DFT results

1. orthorhombic zinc germanium nitride [Pna21], (010) face, t_film = 12.8 Å: PBEsol mean distance to the nearest neighbour 1.872 Å, distance between the film's outermost nuclei 11.58 Å, shortest distance between two atoms 1.760 Å
2. Ga2InN3 [P-3m1], (10-10) surface, 8.0 Å film: PBEsol mean distance to the nearest neighbour 1.965 Å, distance between the film's outermost nuclei 7.033 Å, shortest distance between two atoms 1.901 Å
3. SiS2 [P21/c], sheet, 1 layer: PBE+D3(BJ) mean distance to the nearest neighbour 2.140 Å, height between the outermost atoms 3.199 Å, lattice constant a 5.876 Å, lattice constant b 7.601 Å
4. In3GaAlSb5 [R3m], (11-20) surface, 9.0 Å film: r2SCAN mean distance to the nearest neighbour 2.737 Å, distance between the film's outermost nuclei 7.675 Å, shortest distance between two atoms 2.638 Å